Relaxed structures from a DFT study of interstitial H near the interface of HfSiO4 on Si(001)

They can include metastable forms and reference structures, such as a clean host or a free molecule. Learned potentials proposed many of the starting structures, and made any amorphous part.

A periodic cell (H5Hf19O88Si123, net moment 1 μB), relaxed in r2SCAN:
235
Lattice="10.8885 0 0 0 10.8885 0 -1.2979 0.0441 32.6726" pbc="T T T"
O 9.249 1.446 0.135
O 1.21 3.951 0.058
O 3.597 6.83 0.065
Si 0.253 5.236 0.449
Si 4.83 5.786 0.427
Si 5.63 10.259 0.436
Si 8.106 2.516 0.627
Si 7.438 8.666 0.612
Si 10.352 0.364 0.684
Si 2.286 2.898 0.739
Si 2.553 7.938 0.717
Si 9.332 4.197 1.725
Si 6.484 1.252 1.757
Si 6.457 6.888 1.782
Si 3.846 9.544 1.843
Si 3.85 4.165 1.894
Si 9.193 9.585 1.874
Si 1.047 1.429 2.036
Si 1.107 6.74 2.051
Si 5.197 2.702 3.142
Si 7.894 5.507 3.079
Si 2.473 0.013 3.221
Si 10.564 8.189 3.213
Si 7.86 0.042 3.27
Si 10.586 2.862 3.281
Si 5.131 8.167 3.269
Si 2.511 5.446 3.374
Si 6.569 4.103 4.489
Si 3.813 1.402 4.567
Si 9.23 1.441 4.592
Si 9.197 6.835 4.557
Si 1.087 9.541 4.56
Si 6.505 9.549 4.611
Si 1.087 4.121 4.675
Si 3.828 6.844 4.686
Si 10.62 0.05 5.908
Si 7.885 2.787 5.945
Si 5.223 5.446 5.931
Si 5.153 0.042 5.951
Si 2.452 2.731 5.971
Si 10.583 5.508 5.952
Si 2.43 8.215 5.977
Si 7.87 8.187 5.955
Si 1.081 1.38 7.323
Si 6.526 1.41 7.294
Si 3.832 4.11 7.292
Si 9.246 4.133 7.325
Si 6.534 6.818 7.334
Si 1.06 6.854 7.313
Si 3.795 9.579 7.333
Si 9.257 9.57 7.272
Si 7.89 0.033 8.634
Si 2.451 5.481 8.629
Si 2.442 0.046 8.7
Si -0.281 2.756 8.675
Si 5.185 2.767 8.664
Si 7.895 5.478 8.706
Si -0.285 8.223 8.659
Si 5.16 8.197 8.679
Si 3.837 1.419 10.025
Si 9.221 1.388 10.021
Si 1.113 4.125 10.008
Si 3.782 6.831 10.028
Si 9.254 6.869 10.033
Si 1.07 9.562 10.036
Si 6.547 9.566 10.027
Si 6.526 4.111 10.063
Si -0.252 5.501 11.346
Si -0.312 0.025 11.372
Si 5.196 0.058 11.382
Si 7.865 2.719 11.424
Si 2.502 2.797 11.376
Si 5.152 5.488 11.397
Si 2.433 8.205 11.392
Si 7.893 8.207 11.415
Si 1.12 1.389 12.626
Si 9.279 4.126 12.669
Si 3.842 9.569 12.708
Si 3.833 4.146 12.816
Si 6.506 6.843 12.761
Si 1.058 6.86 12.755
Si 9.231 9.581 12.797
Si 6.49 1.381 12.853
Si -0.178 2.77 13.949
Si 2.441 0.032 14
Si 7.864 5.402 14.036
Si 2.464 5.563 14.116
Si -0.323 8.183 14.146
Si 5.183 8.265 14.135
Si 7.867 10.896 14.216
Si 5.139 2.765 14.253
Si 9.365 1.456 15.313
Si 1.173 4.088 15.448
Si 9.114 6.809 15.422
Si 1.151 9.551 15.4
Si 3.651 1.375 15.503
Si 3.861 6.888 15.528
Si 6.617 4.078 15.577
Si 6.538 9.511 15.683
H 2.582 4.156 16.258
Si -0.137 0.144 16.642
Si -0.454 5.302 16.593
Si 5.626 5.884 16.696
Si 8.383 2.972 16.794
Si 2.736 8.52 16.828
Si 4.893 10.789 16.828
Si 1.977 2.351 16.919
Si 7.337 7.543 16.881
O 9.402 4.198 17.239
O 0.909 1.155 17.48
O 3.85 9.634 17.524
H 9.933 10.264 17.613
O 0.322 6.206 17.689
O 5.338 0.818 18.119
O 8.207 2.055 18.103
H 5.242 5.545 18.09
O 2.071 8.209 18.296
O 2.315 2.949 18.383
O 7.626 7.53 18.498
Hf 0.565 7.178 19.335
O 3.128 0.628 19.628
Si 4.758 0.989 19.615
O 9.883 8.558 19.792
O -0.359 0.442 19.863
Hf 3.174 9.406 19.903
Hf 8.804 1.724 19.97
Hf 1.468 2.061 19.988
O 9.793 5.88 20.014
O 4.137 7.723 20.108
O 5.062 2.436 20.239
O -0.151 3.246 20.155
O 7.474 0.386 20.306
O 4.296 5.031 20.255
O 1.919 6.255 20.347
O 1.24 9.214 20.347
Hf 8.216 7.28 20.37
O 8.291 3.641 20.46
Si -0.263 9.836 20.53
O 5.174 10.522 20.477
Si 9.688 4.384 20.728
Si 3.494 6.359 20.749
Si 4.201 3.603 21.013
O 2.664 3.143 21.092
O 7.573 8.98 21.276
Si 6.594 10.353 21.447
O 7.015 6.219 21.66
O 1.358 0.928 21.9
O 9.306 1.653 22.117
O 3.143 9.746 22.063
O -0.652 9.89 22.094
O 9.937 4.723 22.303
O 3.603 6.553 22.331
O 9.267 7.349 22.354
O 4.868 3.869 22.504
O 5.712 9.234 22.614
Si 2.642 0.281 22.727
O 6.889 0.556 22.662
O 3.812 1.337 22.927
Si 7.992 1.659 23.132
Si 9.635 6.025 23.23
Hf 7.322 7.995 23.203
Hf -0.207 0.388 23.331
Hf 6.521 5.032 23.327
Hf 4.107 8.181 23.333
O 7.305 3.1 23.373
O 5.715 6.957 23.912
O 2.056 7.987 24.028
O 8.221 5.886 24.059
O 1.83 10.891 24.117
Hf 4.553 2.67 24.201
O 0.017 6.178 24.193
O 8.878 0.988 24.363
O 7.82 9.131 24.67
Si 1.321 6.81 24.887
O 5.663 1.298 25.021
O -0.256 10.014 24.97
O 5.598 4.376 25.169
O 2.423 5.656 25.209
O 3.956 9.202 25.17
O 2.99 3.103 25.332
Hf 1.727 9.422 25.736
Hf 8.839 10.313 25.806
Si 2.511 4.383 26.207
O 0.948 7.667 26.211
Si 5.894 1.093 26.585
Si 4.516 9.262 26.694
O 7.429 0.675 26.927
O 1.051 4.274 26.932
O -1.07 1.173 26.952
O 5.646 8.163 27.067
O 5.044 10.725 27.086
Hf 5.696 4.419 27.211
O 1.19 10.622 27.229
O 5.61 2.49 27.308
O 3.573 4.607 27.444
O 8.965 9.165 27.413
O 3.147 9.092 27.527
O 7.615 4.716 27.73
Si 0.195 0.775 27.821
O 1.121 2.015 28.394
O 5.176 6.142 28.641
Si 5.79 7.648 28.625
Hf 8.395 1.099 28.683
Hf 0.588 4.095 28.78
O 9.557 3.21 28.885
Si 8.46 8.89 28.913
Si 8.636 4.604 28.98
O 7.372 7.676 29.008
O 3.53 0.847 29.054
O -0.932 5.615 29.053
O -0.602 0.306 29.188
O 5.24 3.807 29.544
O 7.828 10.267 29.473
Si 2.303 1.697 29.572
O 1.611 5.718 29.637
O 4.895 8.565 29.59
Hf 3.67 5.046 29.695
Hf 3.34 9.78 29.662
O 7.164 2.078 29.79
O -1.096 8.512 29.826
O 2.399 3.309 29.89
O 1.608 8.774 29.923
O 7.713 4.56 30.324
Si 6.54 3.407 30.429
Hf 0.173 7.021 30.392
O 1.573 0.669 30.604
Hf 0.189 10.103 30.739
O 3.976 5.394 31.582
O 3.848 10.271 31.558
O -0.955 6.107 31.716
H 6.567 8.307 31.916
O 6.109 3.206 31.965
O -1.044 10.802 32.044
O 0.399 8.431 32.057
H 1.694 2.237 32.322

A periodic cell (H5Hf19O88Si123, charge +1), relaxed in r2SCAN:
235
Lattice="10.8885 0 0 0 10.8885 0 -1.2979 0.0441 32.6726" pbc="T T T"
O 9.248 1.446 0.129
O 1.214 3.952 0.055
O 3.598 6.827 0.061
Si 4.83 5.783 0.432
Si 5.633 10.258 0.439
Si 0.254 5.232 0.452
Si 8.103 2.513 0.622
Si 7.44 8.664 0.612
Si 10.351 0.364 0.68
Si 2.289 2.897 0.736
Si 2.556 7.935 0.717
Si 9.331 4.194 1.722
Si 6.486 1.251 1.76
Si 6.46 6.887 1.782
Si 3.848 9.542 1.843
Si 3.851 4.162 1.897
Si 9.196 9.584 1.873
Si 1.049 1.426 2.032
Si 1.11 6.738 2.053
Si 5.2 2.701 3.144
Si 7.897 5.505 3.079
Si 2.475 0.013 3.219
Si 10.568 8.189 3.213
Si 7.865 0.04 3.272
Si 10.588 2.86 3.278
Si 5.134 8.165 3.27
Si 2.515 5.443 3.377
Si 6.574 4.103 4.49
Si 3.816 1.4 4.568
Si 9.236 1.44 4.593
Si 9.201 6.833 4.556
Si 1.092 9.541 4.561
Si 6.51 9.547 4.611
Si 1.089 4.116 4.675
Si 3.834 6.843 4.688
Si 10.627 0.05 5.91
Si 7.891 2.786 5.945
Si 5.23 5.446 5.934
Si 5.157 0.04 5.95
Si 2.455 2.727 5.973
Si 10.588 5.505 5.95
Si 2.437 8.214 5.977
Si 7.875 8.185 5.957
Si 1.089 1.374 7.331
Si 6.531 1.409 7.291
Si 3.834 4.111 7.29
Si 9.253 4.132 7.326
Si 6.543 6.816 7.34
Si 1.066 6.853 7.311
Si 3.803 9.576 7.335
Si 9.264 9.569 7.272
Si 7.897 0.034 8.631
Si 2.458 5.485 8.63
Si 2.449 0.035 8.71
Si -0.271 2.76 8.678
Si 5.187 2.765 8.657
Si 7.908 5.476 8.713
Si -0.279 8.22 8.657
Si 5.168 8.196 8.684
Si 3.847 1.416 10.026
Si 9.23 1.387 10.016
Si 1.12 4.136 10.014
Si 3.787 6.833 10.034
Si 9.269 6.87 10.041
Si 1.078 9.543 10.046
Si 6.561 9.565 10.027
Si 6.525 4.109 10.055
Si -0.305 0.018 11.366
Si 5.211 0.055 11.382
Si 7.865 2.719 11.407
Si 2.512 2.799 11.369
Si -0.234 5.514 11.368
Si 5.161 5.491 11.397
Si 2.437 8.187 11.419
Si 7.906 8.209 11.419
Si 1.122 1.393 12.607
Si 9.258 4.138 12.65
Si 3.853 9.571 12.708
Si 6.522 1.369 12.848
Si 3.85 4.138 12.81
Si 1.082 6.842 12.824
Si 6.514 6.848 12.761
Si 9.251 9.576 12.804
Si -0.223 2.759 13.898
Si 2.453 0.055 13.983
Si 7.877 5.422 14.043
Si 5.188 8.264 14.136
Si 5.183 2.771 14.223
Si 2.496 5.507 14.177
Si -0.302 8.21 14.187
Si 7.885 10.882 14.228
Si 9.364 1.471 15.316
Si 1.045 4.08 15.358
Si 9.104 6.846 15.446
Si 1.181 9.613 15.427
Si 3.707 1.379 15.473
Si 3.872 6.89 15.543
Si 6.626 4.089 15.572
Si 6.539 9.51 15.688
Si -0.494 5.309 16.586
Si -0.057 0.266 16.663
Si 5.638 5.888 16.704
Si 2.034 2.482 16.759
Si 8.373 2.978 16.798
Si 2.751 8.535 16.826
Si 4.909 10.791 16.83
Si 7.329 7.559 16.895
O 9.381 4.206 17.265
O 0.976 1.375 17.476
O 3.865 9.642 17.544
O 0.376 6.139 17.679
H 10.063 10.414 17.687
O 5.349 0.839 18.11
O 8.205 2.039 18.095
H 5.255 5.529 18.096
O 2.43 3.089 18.305
O 2.073 8.208 18.284
H 2.848 3.949 18.448
O 7.62 7.538 18.51
Hf 0.567 7.165 19.303
O 3.12 0.662 19.579
Si 4.766 0.991 19.604
O 9.9 8.553 19.774
O -0.328 0.439 19.863
Hf 3.197 9.399 19.892
Hf 8.79 1.704 19.961
Hf 1.424 1.956 20.042
O 9.804 5.872 19.99
O -0.11 3.238 20.134
O 4.127 7.703 20.087
O 5.07 2.433 20.241
O 4.253 4.994 20.222
O 7.451 0.375 20.286
O 1.917 6.227 20.313
O 1.263 9.219 20.337
O 8.319 3.626 20.431
Hf 8.217 7.268 20.376
Si -0.246 9.816 20.528
O 5.155 10.515 20.459
Si 9.71 4.376 20.705
Si 3.485 6.346 20.74
O 2.657 3.117 21.011
Si 4.2 3.581 21.031
O 7.582 8.978 21.271
Si 6.586 10.337 21.442
O 7.012 6.206 21.646
O 1.364 0.933 21.877
O 9.299 1.635 22.097
O 3.148 9.757 22.052
O -0.638 9.883 22.085
O 9.949 4.714 22.28
O 3.603 6.539 22.315
O 9.27 7.339 22.338
O 4.844 3.873 22.509
O 6.881 0.549 22.646
O 5.707 9.222 22.59
Si 2.652 0.284 22.729
O 3.799 1.366 22.909
Si 7.986 1.648 23.118
Si 9.643 6.013 23.214
Hf 7.326 7.99 23.201
O 7.302 3.093 23.347
Hf 6.523 5.022 23.338
Hf 4.11 8.169 23.334
Hf -0.221 0.371 23.35
O 5.715 6.953 23.903
O 8.227 5.877 24.042
O 2.065 7.979 24.015
O 1.817 10.898 24.1
Hf 4.547 2.674 24.231
O 0.024 6.171 24.171
O 8.872 0.981 24.349
O 7.814 9.137 24.653
Si 1.324 6.803 24.876
O 5.647 1.276 25.014
O -0.268 10.005 24.962
O 5.597 4.366 25.159
O 2.422 5.647 25.199
O 3.966 9.203 25.152
O 2.976 3.096 25.34
Hf 1.737 9.411 25.744
Hf 8.83 10.308 25.818
Si 2.5 4.383 26.212
O 0.942 7.662 26.195
Si 5.886 1.081 26.582
Si 4.516 9.249 26.686
O 7.426 0.678 26.92
O 9.814 1.162 26.94
O 1.04 4.281 26.932
O 5.639 8.143 27.054
O 5.048 10.708 27.087
Hf 5.688 4.414 27.231
O 1.186 10.628 27.205
O 5.585 2.484 27.286
O 3.566 4.61 27.44
O 8.957 9.149 27.404
O 3.133 9.084 27.497
O 7.608 4.705 27.731
Si 0.193 0.775 27.814
O 1.118 2.014 28.384
O 5.17 6.137 28.644
Si 5.786 7.642 28.619
Hf 8.393 1.098 28.684
Hf 0.582 4.094 28.783
O 9.552 3.2 28.883
Si 8.458 8.881 28.913
O 3.527 0.845 29.04
Si 8.632 4.595 28.983
O 7.368 7.67 29.002
O -0.937 5.606 29.054
O -0.601 0.299 29.178
O 5.239 3.806 29.526
O 7.827 10.263 29.462
Si 2.301 1.695 29.564
O 1.607 5.715 29.637
O 4.889 8.57 29.569
Hf 3.66 5.045 29.705
Hf 3.339 9.787 29.673
O 7.15 2.073 29.776
O -1.097 8.507 29.821
O 2.396 3.307 29.884
O 1.61 8.777 29.918
O 7.708 4.55 30.324
Si 6.531 3.401 30.424
Hf 0.17 7.019 30.399
O 1.574 0.665 30.595
Hf 0.188 10.101 30.738
O 3.975 5.386 31.586
O 3.85 10.271 31.558
O -0.958 6.105 31.718
H 6.567 8.307 31.915
O 6.098 3.195 31.958
O -1.048 10.803 32.035
O 0.401 8.43 32.054
H 1.697 2.238 32.318

A periodic cell (H5Hf19O88Si123, charge +1), relaxed in r2SCAN:
235
Lattice="10.8885 0 0 0 10.8885 0 -1.2979 0.0441 32.6726" pbc="T T T"
O 9.246 1.445 0.138
O 1.205 3.95 0.062
O 3.596 6.829 0.072
Si 4.828 5.785 0.435
Si 5.63 10.258 0.446
Si 0.252 5.236 0.452
Si 8.102 2.516 0.626
Si 7.436 8.662 0.618
Si 10.35 0.363 0.685
Si 2.281 2.896 0.741
Si 2.553 7.938 0.723
Si 9.328 4.196 1.729
Si 6.483 1.251 1.762
Si 6.455 6.886 1.79
Si 3.847 4.161 1.897
Si 3.846 9.541 1.854
Si 9.193 9.582 1.875
Si 1.044 1.426 2.041
Si 1.106 6.738 2.056
Si 5.194 2.697 3.145
Si 7.891 5.503 3.087
Si 2.47 0.01 3.227
Si 10.562 8.187 3.216
Si 7.86 0.038 3.273
Si 10.582 2.859 3.285
Si 5.13 8.162 3.279
Si 2.509 5.439 3.379
Si 6.564 4.097 4.494
Si 3.81 1.398 4.573
Si 9.228 1.436 4.596
Si 9.196 6.833 4.562
Si 1.084 9.536 4.564
Si 6.507 9.546 4.617
Si 1.084 4.114 4.681
Si 3.825 6.836 4.693
Si 10.616 0.043 5.912
Si 7.88 2.78 5.948
Si 5.217 5.435 5.94
Si 5.151 0.037 5.954
Si 2.448 2.722 5.979
Si 10.581 5.503 5.955
Si 2.427 8.207 5.98
Si 7.871 8.184 5.964
Si 1.078 1.366 7.329
Si 6.522 1.405 7.298
Si 3.823 4.102 7.305
Si 9.243 4.126 7.325
Si 1.059 6.847 7.318
Si 6.534 6.808 7.334
Si 3.794 9.569 7.334
Si 9.259 9.568 7.286
Si 7.886 0.034 8.642
Si 2.441 5.476 8.644
Si 2.438 0.027 8.706
Si -0.281 2.752 8.673
Si 5.176 2.752 8.672
Si 7.893 5.469 8.708
Si -0.281 8.214 8.669
Si 5.159 8.184 8.677
Si 3.826 1.398 10.033
Si 9.222 1.395 10.023
Si 1.099 4.117 10.022
Si 3.783 6.825 10.036
Si 9.255 6.857 10.036
Si 6.544 9.553 10.021
Si 6.515 4.108 10.061
Si 1.083 9.538 10.057
Si -0.303 0.025 11.359
Si 5.181 0.02 11.38
Si 7.856 2.73 11.42
Si 2.499 2.789 11.378
Si -0.27 5.489 11.37
Si 5.142 5.476 11.408
Si 2.448 8.176 11.43
Si 7.892 8.198 11.408
Si 1.111 1.39 12.624
Si 9.233 4.142 12.705
Si 6.48 1.367 12.808
Si 3.831 4.127 12.829
Si 1.085 6.799 12.789
Si 6.501 6.846 12.76
Si 3.851 9.548 12.759
Si 9.243 9.571 12.769
Si -0.217 2.772 13.927
Si 2.448 0.053 14.004
Si 7.8 5.427 14.093
Si -0.27 8.208 14.105
Si 7.881 0.025 14.151
Si 5.158 2.734 14.224
Si 2.462 5.486 14.196
Si 5.196 8.203 14.191
Si 9.324 1.47 15.284
Si 1.072 4.031 15.426
Si 9.195 6.821 15.386
Si 1.167 9.567 15.395
Si 3.665 1.39 15.507
Si 6.574 4.048 15.608
Si 3.84 6.848 15.588
Si 6.528 9.606 15.653
Si -0.143 0.182 16.579
Si -0.465 5.286 16.609
Si 8.36 2.966 16.802
Si 7.798 8.007 16.85
Si 2.731 8.532 16.841
Si 4.876 10.817 16.846
Si 2 2.426 16.899
Si 5.084 5.333 16.88
O 9.345 4.223 17.245
O 0.884 1.249 17.345
H 4.093 4.395 17.466
O 3.861 9.637 17.516
H 9.945 10.305 17.579
O 0.332 6.188 17.689
H 5.769 6.043 17.984
O 5.343 0.835 18.128
O 8.222 2.029 18.096
O 2.048 8.241 18.298
O 2.334 2.953 18.389
O 7.679 7.623 18.388
Hf 0.576 7.177 19.337
O 3.131 0.64 19.63
Si 4.761 1.006 19.626
O -0.32 0.444 19.838
O 9.891 8.571 19.766
Hf 3.175 9.424 19.942
Hf 8.829 1.714 19.968
Hf 1.498 2.101 20.024
O 9.78 5.887 19.988
O -0.134 3.265 20.142
O 4.146 7.739 20.077
O 5.07 2.455 20.24
O 4.329 5.051 20.249
O 7.495 0.38 20.297
O 1.942 6.254 20.328
O 8.301 3.634 20.435
Hf 8.222 7.282 20.384
O 1.246 9.193 20.381
Si -0.251 9.841 20.523
O 5.183 10.543 20.485
Si 9.688 4.388 20.71
Si 3.516 6.376 20.737
Si 4.231 3.631 21.022
O 2.688 3.187 21.112
O 7.571 8.983 21.256
Si 6.606 10.369 21.45
O 7.031 6.226 21.623
O 1.376 0.943 21.901
O 9.327 1.664 22.103
O 3.16 9.766 22.071
O -0.659 9.909 22.08
O 9.943 4.737 22.28
O 3.623 6.583 22.315
O 9.279 7.359 22.296
O 4.896 3.889 22.511
O 5.729 9.255 22.616
Si 2.657 0.302 22.739
O 6.909 0.583 22.651
O 3.825 1.362 22.922
Si 8.019 1.678 23.125
Si 9.653 6.046 23.198
Hf 7.336 8.014 23.204
Hf -0.194 0.39 23.337
Hf 4.125 8.196 23.346
O 7.353 3.129 23.366
Hf 6.539 5.033 23.351
O 5.735 6.971 23.903
O 8.239 5.935 24.029
O 2.081 8.002 24.025
O 1.843 10.907 24.123
Hf 4.549 2.689 24.217
O 0.031 6.217 24.154
O 8.901 1.003 24.354
O 7.842 9.155 24.651
Si 1.335 6.825 24.876
O 5.67 1.317 25.014
O -0.245 10.021 24.965
O 5.616 4.39 25.162
O 2.421 5.658 25.195
O 3.976 9.217 25.171
O 2.99 3.114 25.342
Hf 1.745 9.431 25.75
Hf 8.855 10.329 25.815
Si 2.509 4.398 26.212
O 0.956 7.675 26.201
Si 5.903 1.108 26.581
Si 4.53 9.275 26.699
O 7.439 0.695 26.92
O -1.061 1.177 26.95
O 1.051 4.292 26.936
O 5.656 8.173 27.07
O 5.056 10.74 27.082
Hf 5.7 4.435 27.229
O 1.19 10.624 27.233
O 5.607 2.506 27.297
O 3.576 4.629 27.441
O 8.967 9.169 27.407
O 3.154 9.105 27.52
O 7.617 4.727 27.737
Si 0.201 0.784 27.827
O 1.129 2.025 28.391
O 5.178 6.155 28.648
Si 5.796 7.66 28.631
Hf 8.399 1.111 28.686
Hf 0.591 4.104 28.785
O 9.56 3.216 28.886
Si 8.466 8.898 28.913
Si 8.64 4.611 28.989
O 7.379 7.684 29.011
O 3.54 0.856 29.054
O -0.929 5.621 29.06
O -0.598 0.318 29.192
O 5.246 3.822 29.535
O 7.832 10.277 29.466
Si 2.312 1.706 29.571
O 1.614 5.726 29.642
O 4.9 8.582 29.587
Hf 3.669 5.059 29.704
Hf 3.343 9.793 29.675
O 7.16 2.086 29.784
O -1.089 8.521 29.824
O 2.405 3.318 29.89
O 1.613 8.782 29.927
O 7.716 4.563 30.331
Si 6.539 3.414 30.429
Hf 0.174 7.028 30.399
O 1.581 0.673 30.599
Hf 0.193 10.111 30.742
O 3.978 5.396 31.59
O 3.846 10.274 31.569
O -0.953 6.111 31.722
H 6.561 8.302 31.922
O 6.104 3.205 31.963
O -1.041 10.807 32.045
O 0.402 8.437 32.062
H 1.687 2.234 32.323

A periodic cell (H5Hf19O88Si123, charge +1), relaxed in r2SCAN:
235
Lattice="10.8885 0 0 0 10.8885 0 -1.2979 0.0441 32.6726" pbc="T T T"
O 9.237 1.432 0.131
O 1.206 3.94 0.052
O 3.588 6.819 0.063
Si 4.823 5.779 0.44
Si 0.254 5.226 0.451
Si 5.633 10.253 0.461
Si 8.099 2.507 0.624
Si 7.432 8.65 0.619
Si 10.343 0.353 0.683
Si 2.279 2.885 0.737
Si 2.551 7.931 0.725
Si 9.329 4.183 1.724
Si 6.484 1.243 1.768
Si 6.454 6.873 1.792
Si 3.844 4.147 1.896
Si 3.846 9.529 1.856
Si 9.191 9.566 1.874
Si 1.042 1.412 2.034
Si 1.106 6.726 2.056
Si 5.189 2.683 3.148
Si 7.89 5.485 3.084
Si 10.558 8.168 3.217
Si 2.465 10.884 3.224
Si 7.859 0.02 3.274
Si 10.579 2.842 3.28
Si 5.127 8.146 3.279
Si 2.506 5.423 3.379
Si 6.566 4.079 4.492
Si 3.807 1.378 4.574
Si 9.229 1.416 4.594
Si 9.196 6.809 4.564
Si 1.083 9.518 4.561
Si 6.504 9.525 4.617
Si 1.082 4.092 4.676
Si 3.827 6.817 4.691
Si 10.616 0.021 5.91
Si 7.88 2.756 5.945
Si 5.22 5.417 5.936
Si 5.146 0.012 5.956
Si 2.443 2.7 5.977
Si 10.582 5.475 5.957
Si 2.426 8.187 5.976
Si 7.865 8.158 5.961
Si 1.076 1.34 7.33
Si 6.523 1.377 7.294
Si 3.826 4.081 7.292
Si 9.242 4.094 7.327
Si 1.066 6.821 7.313
Si 6.534 6.783 7.342
Si 3.791 9.541 7.338
Si 9.256 9.539 7.274
Si 2.459 5.457 8.639
Si 7.888 10.889 8.635
Si -0.286 2.717 8.68
Si 5.172 2.729 8.656
Si 7.893 5.434 8.711
Si -0.289 8.179 8.652
Si 5.156 8.157 8.686
Si 2.429 10.883 8.708
Si 9.217 1.347 10.033
Si 3.828 1.375 10.016
Si 1.108 4.1 9.998
Si 9.261 6.823 10.032
Si 1.062 9.495 10.045
Si 6.55 9.523 10.021
Si 6.511 4.066 10.056
Si 3.796 6.793 10.06
Si 2.494 2.767 11.35
Si 7.84 2.68 11.419
Si 5.176 5.441 11.43
Si -0.248 5.461 11.359
Si 2.423 8.147 11.424
Si 7.893 8.154 11.404
Si -0.327 10.842 11.373
Si 5.192 10.9 11.364
Si 1.107 1.351 12.572
Si 9.24 4.101 12.657
Si 3.843 9.537 12.701
Si 6.484 1.32 12.842
Si 3.833 4.081 12.81
Si 1.071 6.778 12.81
Si 6.553 6.798 12.797
Si 9.213 9.501 12.809
Si -0.276 2.669 13.866
Si 2.462 0.062 13.953
Si 7.935 5.39 14.128
Si 5.173 8.203 14.114
Si 5.149 2.71 14.236
Si 2.48 5.449 14.172
Si -0.308 8.137 14.174
Si 7.813 10.801 14.213
Si 9.302 1.367 15.278
Si 1.051 3.946 15.287
Si 1.173 9.585 15.304
Si 3.669 1.349 15.525
Si 3.872 6.84 15.525
Si 6.594 4.038 15.567
Si 9.197 6.811 15.601
Si 6.466 9.439 15.697
Si -0.105 0.144 16.583
Si -0.458 5.082 16.595
Si 5.629 5.84 16.719
Si 2.66 8.477 16.724
Si 1.973 2.428 16.839
Si 8.29 2.85 16.76
Si 7.31 7.528 16.924
Si 4.801 10.694 16.863
O 9.328 4.058 17.215
O 0.911 1.235 17.359
O 3.686 9.584 17.589
H 10.038 10.258 17.606
O 0.55 5.446 17.937
O 1.679 7.886 17.868
O 5.34 0.74 18.117
O 8.136 1.961 18.092
H 1.193 4.719 18.146
H 5.244 5.48 18.105
O 2.172 3.139 18.305
O 7.565 7.596 18.547
Hf 0.549 7.132 19.26
O 3.159 0.76 19.594
Si 4.8 1.083 19.593
O -0.31 0.484 19.812
O 9.944 8.561 19.761
Hf 8.815 1.727 19.94
O 9.737 5.905 19.946
O 4.021 7.778 19.88
Hf 1.483 2.133 19.98
O -0.14 3.304 20.142
O 1.338 9.267 20.102
Hf 3.296 9.568 20.077
O 5.105 2.544 20.175
O 4.288 5.112 20.22
O 7.469 0.42 20.317
O 1.881 6.312 20.35
O 8.287 3.636 20.423
Hf 8.218 7.344 20.388
Si -0.169 9.86 20.433
O 5.172 10.645 20.542
Si 9.66 4.416 20.694
Si 3.484 6.45 20.667
O 2.7 3.219 21.042
Si 4.239 3.687 20.992
O 7.61 9.05 21.317
Si 6.619 10.413 21.487
O 7.03 6.272 21.664
O 1.391 1.013 21.889
O -0.477 9.887 22.013
O 9.33 1.648 22.084
O 3.136 9.831 22.106
O 3.657 6.729 22.222
O 9.914 4.781 22.26
O 9.293 7.406 22.345
O 4.899 3.94 22.484
O 5.712 9.274 22.607
O 6.91 0.611 22.692
Si 2.655 0.394 22.762
O 3.844 1.427 22.904
Si 8.04 1.701 23.128
Si 9.662 6.077 23.212
Hf 7.357 8.032 23.224
Hf -0.182 0.389 23.305
Hf 6.564 5.058 23.343
O 7.372 3.154 23.359
Hf 4.163 8.217 23.407
O 5.735 6.994 23.935
O 2.106 8.019 24.035
O 1.838 0.095 24.134
O 8.253 5.959 24.056
O 0.062 6.209 24.148
Hf 4.57 2.74 24.223
O 8.931 1.03 24.349
O 7.827 9.205 24.655
Si 1.347 6.845 24.881
O -0.239 10.021 24.931
O 5.648 1.336 25.02
O 5.627 4.415 25.155
O 2.444 5.688 25.204
O 3.97 9.29 25.19
O 2.999 3.144 25.331
Hf 1.749 9.456 25.751
Hf 8.876 10.358 25.815
Si 2.518 4.42 26.216
O 0.954 7.7 26.197
Si 5.907 1.133 26.585
Si 4.525 9.317 26.723
O 7.447 0.72 26.906
O -1.056 1.197 26.948
O 1.058 4.312 26.934
O 5.644 8.199 27.066
O 5.067 10.771 27.114
Hf 5.709 4.462 27.239
O 1.179 10.646 27.22
O 5.62 2.535 27.293
O 3.584 4.642 27.443
O 8.98 9.188 27.398
O 3.144 9.135 27.528
O 7.625 4.747 27.741
Si 0.203 0.806 27.831
O 1.136 2.041 28.391
O 5.18 6.177 28.645
Si 5.796 7.683 28.627
Hf 8.401 1.125 28.684
Hf 0.596 4.121 28.786
O 9.565 3.228 28.886
Si 8.475 8.91 28.903
Si 8.647 4.623 28.994
O 7.383 7.7 28.992
O 3.547 0.875 29.063
O -0.923 5.632 29.059
O -0.596 0.334 29.192
O 5.257 3.844 29.528
O 7.835 10.288 29.452
Si 2.316 1.721 29.577
O 1.619 5.74 29.639
O 4.905 8.606 29.585
Hf 3.672 5.073 29.711
Hf 3.345 9.815 29.698
O 7.159 2.098 29.775
O -1.084 8.53 29.817
O 2.408 3.333 29.894
O 1.619 8.793 29.934
O 7.723 4.571 30.334
Si 6.542 3.424 30.43
Hf 0.179 7.037 30.409
O 1.584 0.678 30.593
Hf 0.193 10.116 30.743
O 3.981 5.396 31.593
O 3.849 10.284 31.581
O -0.946 6.107 31.72
H 6.551 8.293 31.919
O 6.102 3.202 31.959
O -1.052 10.804 32.036
O 0.4 8.441 32.063
H 1.687 2.226 32.319
